Simulation summary

Within r2SCAN meta-GGA, Rb2CaP2O6 (R-3m, no. 166) (at a temperature of 600 K) is found to have a lattice thermal conductivity (a) of 1.3 W/(m K), a lattice thermal conductivity (b) of 1.3 W/(m K) and a lattice thermal conductivity (c) of 1.1 W/(m K). Within r2SCAN meta-GGA, Mg4SiS6 (Cc, no. 9) is found to have a strongest infrared line of 336 cm-1, a strongest infrared line's intensity of 402 km/mol, a total infrared intensity of 4676 km/mol and a highest polar longitudinal frequency of 591 cm-1. Holes in the valence band of rhombohedral erbium oxyfluoride was studied in HSE06 hybrid DFT, where its Seebeck coefficient at 900 K (doping 1e+18 per cm³) equals 817 μV/K, its Seebeck coefficient at 900 K (doping 1e+19 per cm³) equals 619 μV/K, its Seebeck coefficient at 900 K (doping 1e+20 per cm³) equals 420 μV/K and its Seebeck coefficient at 900 K (doping 1e+21 per cm³) equals 223 μV/K. Within HSE06 hybrid DFT, SmZnPO (R-3m) is found to have an electronic permittivity of 7.28, a refractive index of 2.70, a birefringence of 0.139, a reflectance below the gap of 0.211 and an electronic polarisability of 11.1 Å³ per formula unit. Within r2SCAN meta-GGA, elpasolite Rb2NaErF6 is found to have a nearest neighbours (Er–F) of 2.13 Å, a nearest neighbours (Na–F) of 2.26 Å and a nearest neighbours (Rb–F) of 3.10 Å. Within r2SCAN meta-GGA, Sr4GaTaO8 (Cmmm, no. 65) (at a temperature of 300 K) is found to have a cubic forces at classical thermal displacements percent of harmonic of 15, a four phonon percent of heat carrying phonons scattering of 18 and a tunnelling percent of conductivity of 15. Within PBEsol + SOC, Ba2TaO4 (I4/mmm, no. 139) is found to have a resistivity at 300 K of 36.0 μΩ cm. Within r2SCAN+rVV10, K2SmP2S7 (C2, no. 5) (at a temperature of 300 K) is found to have a cubic forces at classical thermal displacements percent of harmonic of 18, a four phonon percent of heat carrying phonons scattering of 15 and a tunnelling percent of conductivity of 30. Negative charge carriers (e⁻) in AuInGeS3 (Cmcm, no. 63) was studied in HSE06 + SOC, where its highest power factor over relaxation time (with a coefficient of at least 100 microvolt per K, 300 K) equals 5.3 ×10¹⁰ W/(m K² s) and its highest power factor over relaxation time (with a coefficient of at least 100 microvolt per K, 600 K) equals 19 ×10¹⁰ W/(m K² s). Within r2SCAN meta-GGA, CaHf2F11 (Ibam, no. 72) (remark: has imaginary modes) is found to have a most imaginary phonon frequency of -74 cm-1. Mg3HgS4 (Pmn2_1, no. 31) was studied in r2SCAN meta-GGA, where its highest polar longitudinal frequency equals 413 cm-1. Tb(SeO3)Cl (Pnma) was studied in r2SCAN meta-GGA, where its isochoric specific heat at 298 K equals 0.376 J/(g K).